{"compound": "a free-standing (100) film of 6 cation layers cut from non-polar orthorhombic (Pbcn) ZrO2", "system": "indexed on a 5.0 × 5.6 × 5.2 Å cell, with 1 × (O replaced by 2 F) on each face per 29 Å² cell", "method": "r2SCAN+rVV10", "remark": "not checked against measurements; the Pbcn crystal isn't quite a minimum", "mean F–cation distance for F atoms bonded to 1 cation at the surface [angstrom]": 1.94, "⟨q_Bader⟩ for surface F coordinated by 1 cation [e]": -0.72, "avg. bond length of surface F (CN = 2) [angstrom]": 2.13, "average Bader charge of 2-fold coordinated surface F [e]": -0.75, "avg. bond length of surface O (CN = 2) [angstrom]": 1.97, "average Bader charge of 2-fold coordinated surface O [e]": -1.18}
{"compound": "unsupported 8-cation-layer Hf₀.₅Zr₀.₅O₂ (112) slab cleaved from the tetragonal P42/nmc phase", "system": "indices based on a 3.6 × 3.6 × 5.2 Å unit cell, alternating Hf/Zr layers, 1 substitution(s) of 2 F for one O per 37 Å² on each side", "method": "r2SCAN+rVV10", "remark": "not checked against measurements; it may have no barrier to the lower form; only metastable", "mean bond length of F bound to 1 cation (at the face with the higher vacuum level) [Å]": 1.92, "mean Bader charge of F bound to 1 cation (at the face with the higher vacuum level) [e]": -0.70, "avg. O bond length (O CN = 3, higher-E_vac side) [angstrom]": 2.09, "average Bader charge of O bonded to 3 cations at the surface with the higher vacuum level [e]": -1.30}